{"formula": "N_O point defect close to the interface of amorphous Al₂O₃ on amorphous InGaZn₄O₇", "case": "6.4 Å from interface 1 in a-InGaZn₄O₇, coordinated by 1 Ga, 1 In and 2 Zn", "xc": "r2SCAN", "remark": "one site in one model; the glass itself may hold the carrier; includes a wider rearrangement of the stack; the same calculation in HSE06 missed its lab check", "(+2/+1) charge transition level above the a-InGaZn₄O₇ VBM [eV]": 0.59, "(+1/-1) charge transition level above the a-InGaZn₄O₇ VBM [eV]": 0.54}
{"formula": "interstitial O near the interface of amorphous HfO2 on amorphous InGaZn4O7", "case": "0.5 Å into the amorphous InGaZn4O7 from interface 1, bonded to 1 Ga + 1 In + 2 Zn at charge 0, bonded to 1 Ga + 1 In + 2 Zn at charge -2", "xc": "r2SCAN", "remark": "one site in one model; a metastable level in HSE06; the glass itself may hold the carrier; includes a wider rearrangement of the stack; the defect moves or rebonds away from this site; the same calculation in HSE06 missed its lab check", "(0/-1) charge transition level above the a-InGaZn₄O₇ VBM [eV]": 1.00, "(-1/-2) charge transition level above the a-InGaZn₄O₇ VBM [eV]": 0.89}